Simulation summary

Q: What does transition-state theory on r²SCAN+rVV10 give for a single Mo adatom on one pseudomorphic layer of Rh grown on Ir(111) (remark: not checked against measurements; the program warned about an electronic state; the added element's arrangement is assumed)?
A: The rate per path of hopping in the easiest direction (25 °C) is 8300 s⁻¹, the rate per path of hopping in the easiest direction (100 °C) is 450000 s⁻¹, the rate per path of hopping in the easiest direction (250 °C) is 4.2e+07 s⁻¹ and the rate per path of hopping in the easiest direction (400 °C) is 5.2e+08 s⁻¹.

Task: estimate the transition-state theory on RPBE with PBEsol's prefactor result for a single Ag adatom on Pd(100) (remark: the same calculation in r2SCAN+rVV10 missed its lab check on barriers; the slab's magnetism may be an artefact).
Answer: rate per path of hopping in the easiest direction (25 °C) 390000 s⁻¹, rate per path of hopping in the easiest direction (100 °C) 9.1e+06 s⁻¹, rate per path of hopping in the easiest direction (250 °C) 3.3e+08 s⁻¹ and rate per path of hopping in the easiest direction (400 °C) 2.5e+09 s⁻¹

Q: What does transition-state theory on PBEsol with r²SCAN+rVV10's prefactor give for Au/Au(1 ML)/Ru(0001) with the overlayer pseudomorphic, single adatom (remark: not checked against measurements; the added element's arrangement is assumed; only a scale, as the barrier is under 3 kT)?
A: The rate per path of hopping in the easiest direction (100 °C) is 5.6e+10 s⁻¹, the rate per path of hopping in the easiest direction (250 °C) is 1.3e+11 s⁻¹ and the rate per path of hopping in the easiest direction (400 °C) is 2.1e+11 s⁻¹.

Q: What does transition-state theory on PBEsol with r²SCAN+rVV10's prefactor give for a single W adatom on one pseudomorphic layer of Ag grown on Mo(110) (remark: not checked against measurements; the clean slab's structure differs between functionals; the added element's arrangement is assumed)?
A: The rate per path of hopping in the easiest direction (25 °C) is 390000 s⁻¹, the rate per path of hopping in the easiest direction (100 °C) is 8.5e+06 s⁻¹, the rate per path of hopping in the easiest direction (250 °C) is 2.8e+08 s⁻¹ and the rate per path of hopping in the easiest direction (400 °C) is 2e+09 s⁻¹.

Task: estimate the transition-state theory on rev-vdW-DF2 result for a single Co adatom on bare β-Mo2N(001) (remark: the same calculation in r2SCAN+rVV10 missed its lab check on barriers).
Answer: rate per path of hopping in the easiest direction (25 °C) 0.00058 s⁻¹, rate per path of hopping in the easiest direction (100 °C) 0.84 s⁻¹, rate per path of hopping in the easiest direction (250 °C) 3400 s⁻¹ and rate per path of hopping in the easiest direction (400 °C) 330000 s⁻¹

Task: estimate the transition-state theory on r²SCAN+rVV10 result for an iridium adatom on tantalum (100) (remark: this method missed its lab check on barriers).
Answer: rate per path of hopping in the easiest direction (25 °C) 1.2e-28 s⁻¹, rate per path of hopping in the easiest direction (100 °C) 1.5e-20 s⁻¹, rate per path of hopping in the easiest direction (250 °C) 2.6e-11 s⁻¹ and rate per path of hopping in the easiest direction (400 °C) 3.5e-06 s⁻¹

Task: estimate the transition-state theory on RPBE result for the Mo monomer on Co(0001) with a quarter of the first-layer atoms replaced by Ni (remark: not checked against measurements; functionals disagree on its spin; the added element's arrangement is assumed).
Answer: rate per path of hopping in the easiest direction (25 °C) 2700 s⁻¹, rate per path of hopping in the easiest direction (100 °C) 170000 s⁻¹, rate per path of hopping in the easiest direction (250 °C) 2e+07 s⁻¹ and rate per path of hopping in the easiest direction (400 °C) 2.8e+08 s⁻¹

Task: estimate the transition-state theory on r²SCAN+rVV10 result for a single H adatom on Cu(100) (remark: this method missed its lab check on barriers; only a scale, as the barrier is under 3 kT).
Answer: rate per path of hopping in the easiest direction (250 °C) 1.8e+11 s⁻¹ and rate per path of hopping in the easiest direction (400 °C) 4e+11 s⁻¹

Q: What does transition-state theory on RPBE with r²SCAN+rVV10's prefactor give for an isolated Ru adatom on F-terminated TiN(111) (a full F monolayer in place of the next N layer) (remark: the same calculation in r2SCAN+rVV10 missed its lab check on barriers; an idealized termination)?
A: The rate per path of hopping in the easiest direction (25 °C) is 7.3e-07 s⁻¹, the rate per path of hopping in the easiest direction (100 °C) is 0.0045 s⁻¹, the rate per path of hopping in the easiest direction (250 °C) is 96 s⁻¹ and the rate per path of hopping in the easiest direction (400 °C) is 24000 s⁻¹.

Q: What does transition-state theory on RPBE with r²SCAN+rVV10's prefactor give for a single Mo adatom on one pseudomorphic layer of Nb grown on W(110) (remark: not checked against measurements; the added element's arrangement is assumed)?
A: The rate per path of hopping in the easiest direction (25 °C) is 3.4e+06 s⁻¹, the rate per path of hopping in the easiest direction (100 °C) is 4.8e+07 s⁻¹, the rate per path of hopping in the easiest direction (250 °C) is 1e+09 s⁻¹ and the rate per path of hopping in the easiest direction (400 °C) is 5.4e+09 s⁻¹.

Task: estimate the transition-state theory on PBEsol with r²SCAN+rVV10's prefactor result for a Co monomer on bare GaAs(110) (remark: the same calculation in r2SCAN+rVV10 missed its lab check on barriers; it lies within the top layers, so is no ordinary adatom; assumes that the spin changes freely along the path).
Answer: rate per path of hopping in the easiest direction (25 °C) 17 s⁻¹, rate per path of hopping in the easiest direction (100 °C) 3100 s⁻¹, rate per path of hopping in the easiest direction (250 °C) 1.2e+06 s⁻¹ and rate per path of hopping in the easiest direction (400 °C) 3.3e+07 s⁻¹

Task: estimate the transition-state theory on r²SCAN+rVV10 result for a single Au adatom on 1L-MoS$_{2}$ (remark: this method missed its lab check on barriers; the prefactor is assumed, and may be tenfold off; only a scale, as the barrier is under 3 kT).
Answer: rate per path of hopping in the easiest direction (100 °C) 6.9e+11 s⁻¹, rate per path of hopping in the easiest direction (250 °C) 1.9e+12 s⁻¹ and rate per path of hopping in the easiest direction (400 °C) 3.7e+12 s⁻¹